First-principles data

* alpha-silicon nitride (P31c), Hf incorporated on the Si sublattice (Hf_{Si}), substitutional on Wyckoff letter c (multiplicity 6), nitrogen coordination number 4, mean neighbour distance 1.74 Å: DD-RSH-CAM luminescence band width at 300 K for capture of a hole by the defect with charge -1 0.73 eV